Simulation summary

compound, symmetry, theory, result
MnAl5, Pmma, r²SCAN, logarithmic volume derivative of the magnetic moment 1.79; hydrostatic bulk modulus 83.9 GPa
FeCo5Ni12, Cmmm, r²SCAN, Bader partial charge averaged over Fe sites 0.45 e; Bader partial charge averaged over Co sites 0.14 e; Bader partial charge averaged over Ni sites -0.10 e
La2VIr4Si3, P-4m2, r²SCAN, elastic stiffness C11 267 GPa; elastic stiffness C12 134 GPa; elastic stiffness C13 126 GPa; elastic stiffness C33 242 GPa; elastic stiffness C44 77.0 GPa; elastic stiffness C66 82.6 GPa
Zn2MnSe3, Cc, r²SCAN, electron effective mass m* 0.23 m₀
C9H4S4, C2/c, r2SCAN+rVV10, electron effective mass along b 2.4 m₀; electron mass parallel to the c-axis 7.0 m₀
AgInGaBi, F-43m, r²SCAN, N(EF) with SOC 0.17 per eV per atom
MoNiIr, P21/m, r²SCAN, unscreened intraband plasma energy 4.22 eV; minimum Drude plasma frequency over polarization directions 3.68 eV; total solar absorptance of an opaque surface 35 %; luminous transmittance of a 10 nm thick film 11 %; width of the photon-energy range with hyperbolic dispersion 0.00 eV; interband ε2 averaged over 800–2500 nm 55
Tl4Ta2S11, P-1, r2SCAN+rVV10, shear modulus μ 7.4 GPa; Young modulus 20.0 GPa; negative ratio of transverse to axial strain 0.35; density 5.88 g cm⁻³; hydrostatic bulk modulus 22.3 GPa; universal anisotropy index A^U 3.2
Sr2ZnIn, P4/mmm, r²SCAN, bulk resistivity times mean free path along the axis where the product is largest 20.6 ×10⁻¹⁶ Ω m²
Cr5Te2Se6, C2/m, r²SCAN, μ_0M_s 0.59 T; degree of spin polarisation at the Fermi energy 73 %
VPd8Al2, C2/m, r²SCAN, electronic density of states at the Fermi level N(EF) 0.44 per eV per atom
Rb2Th(BO3)2, R-3m, HSE06, calculated Eg^dir 5.70 eV; calculated band gap with SOC 5.70 eV; calculated smallest direct gap including spin–orbit coupling (SOC) 5.70 eV
AgNi2RuO6, R3, r2SCAN+U, dE_g/dP 6.7 meV/GPa; calculated bandgap volume deformation potential αV -1.13 eV; calculated derivative of the smallest direct gap with respect to ln V -1.47 eV; logarithmic volume derivative of the magnetic moment 0.45; hydrostatic bulk modulus 170 GPa
KPbAcO3, P21/m, r2SCAN+rVV10, electron effective mass m* 0.44 m₀
HfNi4Pd, F-43m, r²SCAN, μ_0M_s 0.18 T; degree of spin polarisation at the Fermi energy -55 %
ThTc2, P63/mmc, r²SCAN, plasma frequency 3.72 eV; Fermi velocity vF (rms) 3.76 ×10⁵ m/s; bulk resistivity × electron mean free path 14.0 ×10⁻¹⁶ Ω m²; smallest intraband plasma frequency 2.46 eV; Drude plasma energy (maximum over directions) 4.22 eV; ρλ product along the best axis 11.3 ×10⁻¹⁶ Ω m²